First-principles data

At the PET-OMAD-S (machine-learned potential) level, LaInCuTeSe2 in Pm shows a frequency of the lowest Γ-point optical mode (negative values denote imaginary frequencies) of 22.90 cm-1.
At the PET-OMAD-S+D3(BJ) (machine-learned potential) level, InGeS3 in P-31m shows a frequency of the lowest Γ-point optical mode (negative values denote imaginary frequencies) of 50.28 cm-1.
At the PET-OMat-S (machine-learned potential) level, LuFeSi in Cmcm shows a frequency of the lowest Γ-point optical mode (negative values denote imaginary frequencies) of 95.11 cm-1.
According to EAM (force field), Co5Pt6 in Immm (remark: doubtful: it relaxed to a cell whose proportions differ from the given one's by over 8%) has a frequency of the lowest Γ-point optical mode (negative values denote imaginary frequencies) of 44.48 cm-1.
According to PET-MAD-S 1.6 (machine-learned potential), Ag8In in I4/mmm has a frequency of the lowest Γ-point optical mode (negative values denote imaginary frequencies) of 82.21 cm-1.
At the PET-OMat-S (machine-learned potential) level, TiRu3 in Imm2 shows a frequency of the lowest Γ-point optical mode (negative values denote imaginary frequencies) of 90.65 cm-1.
At the r²SCAN+D3(BJ) level, C8H4N2S2 in P21/c (at 4 GPa) shows a frequency of the lowest Γ-point optical mode (negative values denote imaginary frequencies) of 50.07 cm-1.
At the EAM (force field) level, Ni3Cu7 in C2/m shows a frequency of the lowest Γ-point optical mode (negative values denote imaginary frequencies) of 95.65 cm-1.
According to PBEsol, Ag2SrSnSe4 in I-42m has a frequency of the lowest Γ-point optical mode (negative values denote imaginary frequencies) of -35.07 cm-1.
At the SevenNet-l3i5 (machine-learned potential) level, CdBe2ZnS4 in P3m1 shows a frequency of the lowest Γ-point optical mode (negative values denote imaginary frequencies) of 46.79 cm-1.
According to PET-MAD-S 1.6 (machine-learned potential), In5N2As2Sb in R3m has a frequency of the lowest Γ-point optical mode (negative values denote imaginary frequencies) of 22.20 cm-1.
At the SevenNet-l3i5 (machine-learned potential) level, La2Y2In2O in I4/mmm shows a frequency of the lowest Γ-point optical mode (negative values denote imaginary frequencies) of 48.04 cm-1.
According to rVV10, C6H2F4 in P21/c (at 8 GPa) has a frequency of the lowest Γ-point optical mode (negative values denote imaginary frequencies) of 68.81 cm-1.
According to PET-OMat-S (machine-learned potential), Mn16SnGe in C2/m has a frequency of the lowest Γ-point optical mode (negative values denote imaginary frequencies) of 82.15 cm-1.
At the MACE-MPA-0 (machine-learned potential) level, Mg2SrUO6 in R-3 shows a frequency of the lowest Γ-point optical mode (negative values denote imaginary frequencies) of 95.83 cm-1.
At the MACE-MPA-0+D3(BJ) (machine-learned potential) level, BaP2HfO6 in R-3 (remark: doubtful: it relaxed to a cell whose proportions differ from the given one's by over 8%) shows a frequency of the lowest Γ-point optical mode (negative values denote imaginary frequencies) of 87.73 cm-1.
At the vdW-DF2 level, Mg3ZnSTeSe2 in Amm2 shows a frequency of the lowest Γ-point optical mode (negative values denote imaginary frequencies) of 46.32 cm-1.
At the r2SCAN level, YS2 in P2_1/c shows a frequency of the lowest Γ-point optical mode (negative values denote imaginary frequencies) of 83.81 cm-1.
At the GFN1-xTB (tight binding) level, Nb8Fe in Fmmm shows a frequency of the lowest Γ-point optical mode (negative values denote imaginary frequencies) of -46.07 cm-1.
At the PET-OMAD-S (machine-learned potential) level, In4Al3As4Sb3 in R3m shows a frequency of the lowest Γ-point optical mode (negative values denote imaginary frequencies) of 21.86 cm-1.
According to PET-OMat-S (machine-learned potential), VMoSiC3 in P3m1 has a frequency of the lowest Γ-point optical mode (negative values denote imaginary frequencies) of 51.10 cm-1.
At the SevenNet-l3i5 (machine-learned potential) level, Ce2CuAuO2S2 in P2_1/m shows a frequency of the lowest Γ-point optical mode (negative values denote imaginary frequencies) of -56.50 cm-1.
At the AM05 level, Li8Hg in I4/mmm shows a frequency of the lowest Γ-point optical mode (negative values denote imaginary frequencies) of 120.6 cm-1.
According to HSE06+D3(BJ), C16H6N4O4 in P2_1 (P = 1.5 GPa) has a frequency of the lowest Γ-point optical mode (negative values denote imaginary frequencies) of 31.49 cm-1.